DFT results

| crystal | space group | system | method | result |
|---|---|---|---|---|
| CaMgY2Au4 | R-3m | - | r2SCAN | density of states within about 0.4 eV of the Fermi level 0.517 states/eV per atom |
| HfZr2N(11-20) | R-3m, No. 166 | 6.4 Å thick film | r2SCAN | theoretical band gap 0.00 eV |
| Ga6Te2Se3S | Cm, No. 8 | - | LDA | mean electron effective mass 0.20 m_e |
| Pd3In2Sb | Cmcm | (100) surface, 12.2 Å film | r2SCAN | density of states within about 0.2 eV of the Fermi level 0.491 states/eV per atom |
| SrCu3Ge2 | P63/mmc, No. 194 | Ni_Cu (7-fold site), sublattice concentration 1/18 | HSE06 | density of states within about 0.4 eV of the Fermi level 0.336 states/eV per atom |
| LaY5P2As4 | C2/m, No. 12 | - | HSE06 | theoretical band gap 0.00 eV |
| HfZr3V3N7 | R3m, No. 160 | Sn_V (site 1 of 3), 16.7% Sn substitution | r2SCAN | change in volume per atom 7.713 % |
| BaSr3Zr4O12 | Pm | neutral O vacancy (site 3 of 8), 40-atom cell, from the pure elements | r²SCAN+rVV10 | formation energy 7.14 eV |
| Ta3Ru2Al(110) | P4/mmm, No. 123 | 4.2 Å thick film | r²SCAN+SOC | density of states within about 0.2 eV of the Fermi level 0.982 states/eV per atom |
| YPtSi | Pnma, No. 62 | Hf_Y, sublattice concentration 1/8 | HISS+SOC | density of states within about 0.4 eV of the Fermi level 0.279 states/eV per atom |
| Bi2Pd | Fm-3m, No. 225 | neutral Vac_Bi, 24-site supercell | PBEsol | density of states within about 0.4 eV of the Fermi level 0.456 states/eV per atom |
| Au2In2Bi(100) | Cmc21, No. 36 | 6.4 Å thick film | HISS | theoretical band gap 0.00 eV |